DFT results

Within rev-vdW-DF2 on r2SCAN+rVV10 geometries, the reaction Si-O + NH3 → Si-NH2 + H-O of one molecule with one Si-O bond in amorphous Si4O5N2 (at one 1.61 Å bond picked as typical, with the attacked Si bonded to 3 O and 1 N, and the leaving O to 2 Si at an angle of 149° to the bond) (remark: barely checked against measurements; a learned potential made the glass; probably about 0.2 eV too low, to judge by coupled cluster on molecules) is found to have a transition-state energy (relative to the free gas and the empty glass) of 2.69 eV and an activation barrier (from the molecule's lowest state beside the bond) of 2.29 eV.
Within optB88-vdW//r2SCAN+rVV10, the reaction O-[C5H13O2Si]* + MoCl5 → O-MoCl4* + [C5H13O2Si]Cl at a full inhibitor layer of trimethoxy(propyl)silane (bound by Si(nPr)(OMe)3 + H* → SiC5H13O2* + CH4O; 2.8 per nm²) on amorphous SiO2 with 4.1 OH per nm² (1.45 nm² cell) (remark: not checked against measurements; an unconfirmed saddle; one patch of a glass that a learned potential made; the slab has a lower form) is found to have a transition-state energy (relative to the separated reactants) of 1.65 eV and an activation barrier (from the adsorbed state) of 2.32 eV.
Within r2SCAN+rVV10, the reaction Al-N + H2 → Al-H + H-N of one molecule with one Al-N bond in vitreous AlN (at one 2.04 Å bond chosen for a low-lying TS, where the attacked Al has 4 N neighbors and the leaving N has 4 Al, at 87°, 114° and 116° to the bond) (remark: barely checked against measurements; a learned potential made the glass; probably about 0.2 eV too low, to judge by coupled cluster on molecules; the search is unsure in glasses with a metal) is found to have a transition-state energy (relative to the free gas and the empty glass) of 0.75 eV and an activation barrier (from the molecule's lowest state beside the bond) of 0.32 eV.
Within optB88-vdW//r2SCAN+rVV10, the reaction Ru(dmbd)(CO)3 → Ru(dmbd)(CO)2* + CO* (Ru(dmbd)(CO)3 = tricarbonyl(2,3-dimethylbutadiene)ruthenium) at a full inhibitor layer of ethanol (bound by EtOH → C2H5O* + ½ H2; 6.7 per nm²) on clean TiN(100) surface (1.78 nm² supercell) (remark: not checked against measurements; an unconfirmed saddle) is found to have a transition-state energy (relative to the separated reactants) of 1.40 eV, an activation barrier (from the adsorbed state) of 1.98 eV and a shift of the transition-state energy by the inhibitor (inhibited less uninhibited surface, each at its best site) of 2.24 eV.
Within r2SCAN on r2SCAN+rVV10 geometries, the reaction Si-N + NH3 → Si-NH2 + H-N of one molecule with one Si-N bond in amorphous Hf2Si2O5N2 (at one 1.78 Å bond picked for a low transition state, with the attacked Si bonded to 2 O and 2 N, and the leaving N to 1 Si and 3 Hf at angles of 98°, 112° and 136° to the bond) (remark: barely checked against measurements; a learned potential made the glass; probably about 0.2 eV too low, to judge by coupled cluster on molecules; the search is unsure in glasses with a metal; the highest of 2 saddles; a higher saddle may lie on the way) is found to have a transition-state energy (relative to the free gas and the empty glass) of 0.12 eV.
Within rev-vdW-DF2//r2SCAN+rVV10, the reaction O-[C4H12NSi]* + MoO2Cl2 → O-MoOCl2(O[C4H12NSi])* at a full inhibitor layer of bis(dimethylamino)dimethylsilane (bound by SiMe2(NMe2)2 + H* → SiC4H12N* + C2H7N; 2.0 per nm²) on amorphous TiO₂ surface bearing 4.1 OH groups per nm² (1.46 nm² supercell) (remark: not checked against measurements; one patch of a glass that a learned potential made) is found to have a transition-state energy (relative to the separated reactants) of -0.01 eV, an activation barrier (from the adsorbed state) of 0.89 eV and a reaction energy (from the separated reactants to the adsorbed products) of -0.85 eV.
Within HSE06-D3(BJ)//r2SCAN+rVV10, the reaction AlMe3 → AlMe2* + Me* (AlMe3 = trimethylaluminium) at a full inhibitor layer of bis(dimethylamino)dimethylsilane (bound by SiMe2(NMe2)2 + H* → SiC4H12N* + C2H7N; 1.8 per nm²) on amorphous Al2O3 with 7.2 OH per nm² (1.11 nm² cell) (remark: not checked against measurements; from a constrained structure, not a true saddle; one patch of a glass that a learned potential made; the slab has a lower form; the true top may be higher) is found to have a transition-state energy (relative to the separated reactants) of -0.29 eV, an activation barrier (from the adsorbed state) of 1.40 eV and a shift of the transition-state energy by the inhibitor (inhibited less uninhibited surface, each at its best site) of 1.04 eV.
Within optB88-vdW//r2SCAN+rVV10, the reaction Hf(NMe2)4 → Hf(NMe2)3* + NMe2* (Hf(NMe2)4 = tetrakis(dimethylamido)hafnium) at a full inhibitor layer of 1,3-dimethylimidazol-2-ylidene (bound by IMe → C5H7N2* + ½ H2; 3.4 per nm²), less one molecule per cell, on bare (110) face of tungsten (1.48 nm² supercell) (remark: not checked against measurements) is found to have a transition-state energy (relative to the separated reactants) of 1.01 eV, an activation barrier (from the adsorbed state) of 2.18 eV, a shift of the transition-state energy by the inhibitor (inhibited less uninhibited surface, each at its best site) of 3.97 eV and a reaction energy (from the separated reactants to the adsorbed products) of 0.64 eV.